formula  space group  case  functional  remark  result
orthorhombic RuCoNi  Pmm2, No. 25  -  DFT-PBEsol  -  DOS within ~0.4 eV of EF 1.326 states/eV per atom; spin polarization near the Fermi level -23.84 %; maximum local spin moment 1.589 μ_B
hexagonal RbLuO2 (11-20) surface  P63/mmc, No. 194  slab thickness = 6.8 Å  vdW-DF-C09  doubtful: it includes the strain energy of another functional's geometry  surface energy γ 1.17 J/m²
Ti4P3  I-43d  neutral Ti interstitial, 28-atom cell  SCAN  -  DOS within ~0.4 eV of EF 0.612 states/eV per atom
CsNaCd2Sb2  P-3m1  (11-20) surface, 9.7 Å film  r²SCAN-L  -  electron affinity (EA) 2.71 eV